Simulation summary

| Formula | Space group | Case | Theory | Result |
|---|---|---|---|---|
| tetragonal K₂Ba₂SbBi | P4mm | - | PET-OMAD-S (machine-learned potential) | volume 48.5 Å³/atom |
| rhombohedral Zn₂ScSbO₆ | R3 | - | WC | mean electron effective mass 0.32 m_e |
| Xe | Fm-3m | at 4 GPa | optB88-vdW | volume 41.7 Å³/atom |
| Hf4WSe8Te2 | P3m1 | - | r2SCAN+rVV10 | formation energy -1.14 eV/atom |
| orthorhombic Al₂BAs₃ | Imm2 | shear strain of +2.25% between the [001] and [100] directions | DD-r2SCANH | computed band gap 1.45 eV |
| tetragonal Mg₂Pb₂SSe₃ | P4mm | under 4.5 GPa pressure | r²SCAN | volume 23.0 Å³/atom |
| monoclinic MnCdSe₂ | Cm | under biaxial strain of +1.6% in the (001) plane, other dimensions fixed | mBJ | largest spin moment on one atom 4.267 μB |
| LaTlS2 | P2/m | P2/m order with 67% unlike pairs | r²SCAN | density of states within about 0.4 eV of the Fermi level 0.268 states/eV per atom; energy relative to the R-3m order 207.5 meV/atom |